wet-etch step in which aqueous HF<sub>2</sub>⁻ breaks the Ti-O bond of the TiO<sub>2</sub> cluster model Ti(OH)<sub>2</sub>F-OTi(OH)<sub>3</sub>, 3 further explicit waters, etchant at 1 mol/L, a path on which the metal first binds the new group by r2SCAN-D4/SMD//B3LYP-D4 (remark: this method missed its lab check; includes the metal's uptake of water; the metal may hold too few waters; forms with a further bridge, which can be much lower, were left out) => Gibbs energy of the reactant complex relative to the separated reactants (25 °C) -17.1 kJ/mol, Gibbs energy of the first transition state relative to the separated reactants (Ti-F forms, 25 °C) -8.7 kJ/mol, Gibbs energy of the first intermediate relative to the separated reactants (with the bond whole and a new group other than water on the metal, 25 °C) -56.8 kJ/mol, Gibbs energy of the second transition state relative to the separated reactants (Ti-F forms, 25 °C) -33.3 kJ/mol
amorphous In-Ga oxide (In:Ga = 1:5), O atom (bonded to 2 In and 2 Ga; 3.28 Å from the defect) at an O vacancy (charge +2; the missing O was bonded to 3 Ga; nearest metals Ga at 1.9 Å, Ga at 1.9 Å, Ga at 2.0 Å, Ga at 3.5 Å and Ga at 3.6 Å) by LAK on r2SCAN geometries (remark: such values missed their lab check; a learned potential made the glass) => quadrupole coupling C_Q of ¹⁷O 1.12 MHz
Pb-alloyed SrTiO<sub>3</sub> perovskite with 1 Pb on the Sr sublattice per 8 formula units, stress-free, space group R3, pseudocubic axes a ≤ b ≤ c by DFT (LDA) (remark: the same calculation in r2SCAN+rVV10 missed its lab check; the cell is polar, so this may be a frozen ferroelectric's response; omits the quantum motion that keeps real SrTiO3 non-polar) => soft-mode frequency along a 30 cm-1, soft-mode frequency along b 30 cm-1, soft-mode frequency along c 30 cm-1, soft-mode share of the ionic permittivity along a 0.10, soft-mode share of the ionic permittivity along b 0.10, soft-mode share of the ionic permittivity along c 0.10
cyclo[CH(SiCl<sub>3</sub>)CHCHCHCH]* → cyclo[CH(SiCl<sub>2</sub>)CHCHCHCH]* + Cl* on the Mo/Si-terminated tetragonal MoSi<sub>2</sub>(110) surface by r2SCAN+rVV10//rev-vdW-DF2 (remark: not checked against measurements) => reaction energy (each species adsorbed separately) -1.35 eV
aqueous-phase scission of the Si-O linkage by HF<sub>2</sub>⁻ in the Si(CH<sub>3</sub>)(OH)<sub>2</sub>-OSiH<sub>3</sub> cluster representing an organosilicate low-κ dielectric, 1 further explicit water, etchant at 1 mol/L, associative path by DLPNO-CCSD(T)/CBS//B3LYP-D4 plus ωB97M-V/SMD solvation (remark: this method missed its lab check; the change with temperature is unreliable; with so few waters the barrier may be far off) => log10 of the Eyring rate per bond in s⁻¹ (80 °C, 1 mol/L of etchant) 3.0
InGaZnO<sub>4</sub> [#10], N substituting for O neighboring Si substituting for Ga, with its cations ordered, on the O site with 2 Ga + 2 Zn neighbours at a mean 2.03 Å, net spin 0 μB at charge +2 and 1 μB at charge +1, in a metastable form at charge +2 by HISS => mass-weighted displacement ΔQ between the charge states (+2/+1) 6.27 amu^½ Å, largest displacement of an atom between the charge states (+2/+1) 0.71 Å
monoclinic HfO<sub>2</sub>, Sc substituting for Hf neighboring Zr substituting for Hf, charge +1, spin 1, about C1 symmetry, nucleus: O with 3 Hf at 2.04 to 2.21 Å, 2.63 Å from the atom with the most spin by DFT-HSE06 => principal ¹⁷O hyperfine value (smallest in size) -0.74 MHz, principal ¹⁷O hyperfine value (middle in size) -1.70 MHz, principal ¹⁷O hyperfine value (largest in size) -21.2 MHz, core-polarization part of the isotropic ¹⁷O hyperfine coupling 5.87 MHz
amorphous In-Ga-Zn oxide (In:Ga:Zn = 1:4:1), Zn atom (bonded to 4 O; 4.00 Å from the defect) at interstitial H (charge -1; as H on metal; nearest metals Ga at 1.6 Å, Ga at 2.1 Å, In at 3.1 Å, Ga at 3.3 Å and Ga at 3.4 Å) by LAK on r2SCAN geometries (remark: such values missed their lab check; a learned potential made the glass; usually not the lowest form at this charge; includes a lasting rearrangement of the glass) => quadrupole coupling C_Q of ⁶⁷Zn 29.7 MHz
TiB2 [P6/mmm], C trapped at a vacancy of B, C next to 3 B by DFT-r2SCAN => Bader charge of C -2.21 e, Bader volume of C 11.3 Å³
tin-oxo resist model compound Sn(CH<sub>3</sub>)(OH)<sub>2</sub>-OSn(OH)<sub>2</sub>CH<sub>3</sub> undergoing Sn–O cleavage by HBr in aqueous medium, 3 further explicit waters, etchant at 1 mol/L, its parts already together, a path on which the metal first binds the new group by ωB97M-V/C-PCM//B3LYP-D4 (remark: this method missed its lab check; includes the metal's uptake of water; the metal may hold too few waters; forms with a further bridge, which can be much lower, were left out) => Gibbs energy of the reactant complex relative to the separated reactants (25 °C) -59.0 kJ/mol, Gibbs energy of the first transition state relative to the separated reactants (Sn-Br forms, 25 °C) -52.6 kJ/mol, Gibbs energy of the second transition state relative to the separated reactants (Sn-O breaks, 25 °C) -52.2 kJ/mol, Gibbs energy of the product complex relative to the separated reactants (25 °C) -62.2 kJ/mol
reaction Ti(CH3CH(CH3)O)4* → Ti(CH3CH(CH3)O)3(CH3C(CH3)O)* + H* on Si/Ti-terminated Ti5Si3(0001) by harmonic transition-state theory on optB88-vdW//rev-vdW-DF2 (remark: the same calculation in rev-vdW-DF2 missed its lab check on barriers; the program warned about an electronic state) => log10 of the forward rate constant in s⁻¹ (200 °C) 8.0, log10 of the forward rate constant in s⁻¹ (300 °C) 8.9, log10 of the forward rate constant in s⁻¹ (400 °C) 9.5, log10 of the backward rate constant in s⁻¹ (300 °C, per site at unit coverages) 4.6, log10 of the reaction probability per collision from the gas (300 °C) 0.0
transition structure for forming Ga(CH<sub>3</sub>CH)(C<sub>2</sub>H<sub>5</sub>)<sub>2</sub> and NH<sub>3</sub> from Ga(C<sub>2</sub>H<sub>5</sub>)<sub>3</sub> and NH<sub>2</sub> by gas-phase abstraction, doublet path by ωB97X-D3(BJ) => magnitude of the imaginary frequency 1646 cm-1, Ga-N distance (additional bond between the two reactants) 2.02 Å, Ga-N Mayer bond order (additional bond between the two reactants) 0.68, total Hirshfeld charge on the first reactant's atoms 0.10 e, net spin population on the first reactant's atoms 0.94
hexagonal La<sub>2</sub>O<sub>3</sub>, O interstitial neighboring an O interstitial, charge -1, spin 1/2, about C1 symmetry, nucleus: La with 8 O at 2.34 to 2.87 Å, 2.71 Å from the atom with the most spin by DD-PBE0 on HSE06 geometries (remark: this charge is never the stable one) => net spin on the atom (in its Voronoi cell) -0.005 electrons
a-In-Zn-O (cation ratio In:Zn = 5:1), In atom (bonded to 6 O; 3.92 Å from the defect) at an O vacancy (charge 0; the missing O was bonded to 3 In; nearest metals In at 1.7 Å, In at 1.8 Å, In at 2.1 Å, In at 3.5 Å and In at 3.8 Å) by HSE06 on r2SCAN geometries (remark: such values missed their lab check, which had only other elements; a learned potential made the glass; it may ionize in a larger cell) => quadrupole coupling C_Q of ¹¹⁵In 195 MHz
gaseous Ru(allyl)I(CO), name: (allyl)(carbonyl)iodoruthenium by binary-encounter-Bethe (BEB) theory on G0W0 levels//ωB97X-D3(BJ) (remark: not checked against measurements) => electron-impact ionization rate coefficient (Maxwellian electrons, kT = 2 eV) 1.2e-15 m³/s, electron-impact ionization rate coefficient (Maxwellian electrons, kT = 3 eV) 7.8e-15 m³/s, electron-impact ionization rate coefficient (Maxwellian electrons, kT = 5 eV) 4.1e-14 m³/s, electron-impact ionization rate coefficient (Maxwellian electrons, kT = 10 eV) 1.8e-13 m³/s
monoclinic ZrO2 [P21/c], Mg on Zr's site next to Ta on Zr's site, charge -2, spin 1/2, about C1 symmetry, nucleus: Zr with 7 O at 2.07 to 2.26 Å, 3.47 Å from the atom with the most spin by DFT-HSE06 (remark: hardly checked against measurements for such a metal; the isotropic part is numerically unsure by about 3 MHz; the isotropic part lacks core polarization) => isotropic ⁹¹Zr hyperfine coupling a -5.63 MHz
vacancy-compensated Be-doped Pca2₁ Hf<sub>0.5</sub>Zr<sub>0.5</sub>O<sub>2</sub>, Be on 3.12% of cation sites and vacancies on 1.56% of O sites, (001) film at 0% biaxial strain, one quasi-random Zr16Hf15BeO63 cell, uniform polarization reversal through the tetragonal structure by HSE06 on r2SCAN+rVV10 geometries (remark: the tetragonal structure is distorted) => calculated band gap (at the transition state) 5.5 eV
gaseous Ru(CH3)I(CO)2 by ωB97X-D3(BJ) => dipole moment 2.63 D
SiH<sub>2</sub>Cl<sub>2</sub> adsorbed on Si-terminated MnP-structured RhSi(011) (b < a < c) precovered with 8.8 Cl nm⁻², 1.58 nm² cell by rev-vdW-DF2 (remark: this method missed its lab check on clean surfaces; an adsorbed state may be short-lived) => change in adsorption energy from the clean surface (positive if weaker) 0.15 eV
RhAl [Pm-3m], dissolved Au, rich limits set by the pure elements or spontaneous vacancies, ignoring other compounds by PBEsol on r2SCAN geometries (remark: the same calculation in r2SCAN missed its lab check; this route is in doubt) => equilibrium activation energy of diffusion by Rh vacancies, from its most stable site (Rh-rich) 7.23 eV, equilibrium activation energy of diffusion by Rh vacancies, from its most stable site (Al-rich) 3.20 eV
bare Mo(110) surface, band of the rock of CH3 bonded to N (the 3rd highest in wavenumber of 4 such; one mode per cell) at the reacting site after the step SiMe3(NMe2) → SiMe3* + NMe2*, 1.1 nm² cell by rev-vdW-DF2 (remark: not checked against measurements; the product may have lower forms) => infrared intensity (per cell, field normal to the surface) 0.0 km/mol
Y<sub>2</sub>Si<sub>2</sub>O<sub>7</sub> (amorphous), one Ne atom, at one cell's bottleneck, in a ring of 2 Y, 3 Si and 5 O atoms, centred 1.22 Å from the nearest atom of the undisturbed glass, closest contact Ne to O 2.34 Å by rev-vdW-DF2 on r2SCAN+rVV10 geometries (remark: not checked against measurements; a learned potential made the glass; bonds of the glass change) => barrier to permeation (highest point of the easiest path through the glass, relative to the free gas) 2.20 eV, barrier to diffusion (highest point of the easiest path through the glass, relative to the lowest site) 2.01 eV
O interstitial near the amorphous HfO<sub>2</sub>/amorphous SiO<sub>2</sub> interface, 3.4 Å into the amorphous HfO2 from interface 2, bonded to 2 O at charge +2, bonded to 4 Hf at charge -2 by HISS (remark: one site in one model; not converged with the cell's size; its depth differs with its charge; the same calculation in HSE06 missed its lab check) => transition level above valence band of amorphous HfO2 (+2/0) 1.13 eV
(111) face of β-PbF<sub>2</sub>, reaction Pb* + 2 F* + SiCl4(g) → Pb vacancy + PbFCl(g) + SiFCl3(g) at a top Pb atom (originally bonded to 7 F), 1.35 nm² cell by RPBE//r2SCAN+rVV10 (remark: r2SCAN+rVV10 missed its lab check on which materials etch; may include a rearrangement of the surface; the vacancy's form may be peculiar to r2SCAN+rVV10) => overall reaction energy per atom removed 2.11 eV